{"formula": "a-InGaZnO4 (cooling rate 3 K/ps)", "case": "In atom (bonded to 5 O; to 4 O without the defect; 3.47 Å from the defect) at an O vacancy (charge 0; the missing O was bonded to 3 Ga; nearest metals Ga at 1.7 Å, Ga at 1.9 Å, Ga at 2.4 Å, Ga at 2.8 Å and Zn at 3.3 Å)", "xc": "HSE06 on r2SCAN geometries", "remark": "such values missed their lab check, which had only other elements; a learned potential made the glass", "indium-115 quadrupolar coupling C_Q [MHz]": 163}